Simulation summary

Within r2SCAN+rVV10, the reaction MoCl5 → MoCl4* + Cl* at a full inhibitor layer of pyridine (bound by pyridine → C5H4N* + ½ H2; 4.2 per nm²), less one molecule per cell, on clean (111) surface of platinum (surface cell area 1.67 nm²) (remark: an unconfirmed saddle; the inhibitors move aside, over an unknown barrier) is found to have a net Bader charge of the reacting Mo atom at the TS of 1.67 e and a net Bader charge of the reacting Cl atom at the TS of -0.46 e.

The reaction MoH2(C5H5)* + H2 → MoH3* + CpH on methylated amorphous SiO2 (a model of SiOCH), with 2.8 Si-CH3 and 1.4 OH per nm², carrying the product of O-H* + MoCp2H2 → O-MoH2(C5H5)* + CpH (surface cell area 1.45 nm²) was studied in r2SCAN+rVV10 (remark: an unconfirmed saddle; one patch of a glass that a learned potential made; the slab may have a lower form), where its net Bader charge of the reacting Mo atom at the TS equals 1.65 e.

Within r2SCAN+rVV10, the reaction Mo(CO)6 → Mo(CO)5* + CO* at a full inhibitor layer of trichloro(propyl)silane (bound by Si(nPr)Cl3 → SiC3H7Cl2* + Cl*; 1.7 per nm²), less one molecule per cell, on bare TiN(100) surface (surface cell area 1.78 nm²) (remark: its electronic state is in doubt) is found to have a net Bader charge of the reacting Mo atom at the TS of 1.39 e and a net Bader charge of the reacting C atom at the TS of 0.81 e.

The reaction MoO2Br2 → MoOBr2* + O* on bare cubic TaN(100), distorted (1.54 nm² cell) was studied in r2SCAN+rVV10 (remark: its electronic state is in doubt; other bonds change too; the ideal slab's distortion is peculiar to this cell; the saddle may be that of another motion), where its net Bader charge of the reacting Mo atom at the TS equals 1.00 e and its net Bader charge of the reacting O atom at the TS equals -0.98 e.

The reaction MoO2Br* + H2 → MoHO2* + HBr on product state of O-H* + MoO₂Br₂ → O-MoO₂Br* + HBr on hydroxylated monoclinic ZrO₂(1̄11) (4.5 bridging OH nm⁻²) (surface cell area 1.33 nm²) was studied in r2SCAN+rVV10 (remark: the reference surface relaxed to a lower form), where its net Bader charge of the reacting Mo atom at the TS equals 2.64 e and its net Bader charge of the reacting Br atom at the TS equals -0.48 e.

Within r2SCAN+rVV10, the reaction MoOCl3* + H2 → MoHOCl2* + HCl on copper native-oxide model Cu₂O(100) (5.6 bridging OH nm⁻²) with the O-MoOCl₃* formed by O-H* + MoOCl₄ → O-MoOCl₃* + HCl (surface cell area 1.43 nm²) (remark: the precursor's own reaction is doubtful) is found to have a net Bader charge of the reacting Mo atom at the TS of 2.20 e and a net Bader charge of the reacting Cl atom at the TS of -0.50 e.

The reaction Mo(CO)2(NO)* + H2 → Mo(CO)(NO)(H2)* + CO on β-Si3N4(0001) with 6.0 OH and 6.0 NH per nm², carrying the product of O-H* + Mo(MeCp)(CO)2(NO) → O-Mo(CO)2(NO)* + MeCpH (1.50 nm² cell) was studied in r2SCAN+rVV10 (remark: the precursor's own reaction is doubtful; the saddle may be that of another motion; the slab has a lower form), where its net Bader charge of the reacting Mo atom at the TS equals 1.60 e and its net Bader charge of the reacting C atom at the TS equals 1.20 e.

The reaction MoO2Br* + H2 → MoHO2* + HBr on amorphous WO3 with 4.1 OH per nm² (a model of tungsten's native oxide), carrying the product of O-H* + MoO2Br2 → O-MoO2Br* + HBr (1.46 nm² cell) was studied in r2SCAN+rVV10 (remark: one patch of a glass that a learned potential made), where its net Bader charge of the reacting Mo atom at the TS equals 2.55 e and its net Bader charge of the reacting Br atom at the TS equals -0.29 e.